First-principles data

Formula & Symmetry & System & Theory & Remark & Result \\
\hline
zinc-blende AlAs & F-43m & C on As's site next to interstitial H, charge 0, atom: As with 4 Al at 2.40 to 2.48 Å, 3.5 Å from the defect & r²SCAN ΔSCF & such values missed their lab check; one k-point can split like atoms by about 0.3 eV & As 3d binding energy shift with respect to the pristine bulk 0.24 eV; initial-state component of the arsenic 3d XPS chemical shift, referenced to the defect-free host 0.26 eV; final-state contribution to the As 3d core-level shift relative to the perfect crystal -0.02 eV \\
Al2O3 on As-terminated In0.5Ga0.5As(001) & - & As atom (bonded to 1 H at 1.51 Å, 1 As at 2.44 Å, 1 Ga at 2.50 Å and 1 In at 2.71 Å; bonded to the added H; 1.4 Å into the In0.5Ga0.5As from the interface) at a regular As-As bond with added 2 H (charge +2; 1.1 Å into the In0.5Ga0.5As from the interface) in a stack & PBEsol ΔSCF on HSE06 geometries & atoms' shifts narrowly missed their lab check; one small model of the interface; the alloy is an ordered stand-in; atoms move off their sites & ΔBE(As 3d) vs. the interior average of defect-free In$_{0.5}$Ga$_{0.5}$As 1.43 eV; As 3d core-level shift in the initial-state approximation, relative to the average for atoms inside the In$_{0.5}$Ga$_{0.5}$As in the absence of the defect 1.24 eV; contribution of final-state effects to the arsenic 3d XPS peak shift from the mean position inside the In$_{0.5}$Ga$_{0.5}$As without the defect 0.19 eV \\
CuAu-type InGaAs$_2$ & - & Zn$_{\mathrm{Ga}}$-v$_{\mathrm{As}}$ pair, In and Ga in alternate (001) planes (the real alloy is mostly random), charge +2, atom: As with 1 Zn at 2.40 Å, 1 Ga at 2.45 Å and 2 In at 2.61 to 2.64 Å, 2.4 Å from the defect & HSE06 ΔSCF on r²SCAN geometries & such values missed their lab check; one k-point can split like atoms by about 0.3 eV & As 3d binding energy shift with respect to the pristine bulk 0.20 eV \\